First-principles data

Ti3MoAl8 (Imm2), +3% biaxial strain in the (001) plane / DFT-PBE / electronic density of states near the Fermi level (within about 0.4 eV): 0.581 states/eV per atom
Nb7Ni6 μ phase, biaxially strained by +3% in the (0001) plane, cell otherwise fixed / DFT-PBE / electronic density of states near the Fermi level (within about 0.4 eV): 1.161 states/eV per atom / ΔE vs. the undeformed cell: 34.31 meV per atom / average of the two in-plane principal stresses (tension taken as positive): 11.92 GPa
Fe13Sn3 (#221), at a pressure of 2.5 GPa / DFT-PBEsol / electronic density of states near the Fermi level (within about 0.4 eV): 0.894 states/eV per atom / spin polarisation near the Fermi level: -23.28 % / maximum local spin moment: 2.600 μB
NbW2MoS8 (#187) / PBE+D3(BJ) (remark: doubtful) / electronic density of states near the Fermi level (within about 0.4 eV): 0.187 states/eV per atom
Ti3Mo3C2N4 (#164), under +1.2% shear between [11-20] and [1-100] / DFT-PBEsol / electronic density of states near the Fermi level (within about 0.4 eV): 0.457 states/eV per atom / ΔE vs. the undeformed cell: 0.762 meV per atom / σ_shear: 1.987 GPa
NbMo3N4 (#164) / DFT-PBEsol / electronic density of states near the Fermi level (within about 0.4 eV): 0.450 states/eV per atom
Nb4Zn3Al6Si3 (Pmm2) / DFT-PBEsol / electronic density of states near the Fermi level (within about 0.4 eV): 0.274 states/eV per atom
NbRu2IrO8 (#44), at a pressure of 10 GPa / DFT-r2SCAN / electronic density of states near the Fermi level (within about 0.4 eV): 0.440 states/eV per atom
MnFe2Ni9 (#123), (001) biaxial strain, ε = -0.8% / DFT-PBEsol / electronic density of states near the Fermi level (within about 0.4 eV): 0.806 states/eV per atom / spin polarisation near the Fermi level: -34.61 % / maximum local spin moment: 3.096 μB / ΔE vs. the undeformed cell: 1.404 meV per atom / average of the two in-plane principal stresses (tension taken as positive): -2.342 GPa
WMo2N3 (#12), under +6.75% shear between [001] and [010] / LAK / electronic density of states near the Fermi level (within about 0.4 eV): 0.443 states/eV per atom / ΔE vs. the undeformed cell: 30.62 meV per atom / σ_shear: 14.28 GPa
Pt3NiGe2Si2 (#6), -1.2% uniaxial deformation along [001] / DFT-PBEsol / electronic density of states near the Fermi level (within about 0.4 eV): 0.281 states/eV per atom / ΔE vs. the undeformed cell: 0.981 meV per atom / uniaxial tensile stress (negative in compression): -1.849 GPa
Pd3Bi2Se2 (#12) / DFT (LDA) / electronic density of states near the Fermi level (within about 0.4 eV): 0.341 states/eV per atom
face-centered cubic Pd / PW91 (remark: doubtful) / electronic density of states near the Fermi level (within about 0.4 eV): 1.667 states/eV per atom
NbSi5C6 (#156) / DFT-PBE / electronic density of states near the Fermi level (within about 0.4 eV): 0.196 states/eV per atom
RhIrO4 (#31) / RPBE / electronic density of states near the Fermi level (within about 0.4 eV): 0.512 states/eV per atom
BaSr2Ge3O9 (#123), cell parameters taken from BaSr2Sn3O9 / r²SCAN+rVV10 / electronic density of states near the Fermi level (within about 0.4 eV): 0.300 states/eV per atom